Computed values

Zn2SnO4 (P4122) with W on 12.5% of the Sn sites (1.5×10²¹ cm⁻³), periodic array of neutral dopants, at the undoped r2SCAN lattice, no spin-orbit coupling by r²SCAN (remark: not checked against measurements; dopant states pin the Fermi level, so the carrier count is an estimate) → band centre of the lowest spin-majority W d band within the conduction band, measured from the valence band maximum 2.55 eV, E_min(W d, majority spin, CB) − E_VBM 2.37 eV, top of the lowest majority-spin W d level in the conduction band above the valence band edge 2.73 eV, fractional occupation of the lowest-energy majority-spin W d level in the CB 91 %, localization on W of the lowest majority-spin W d level in the CB 72 %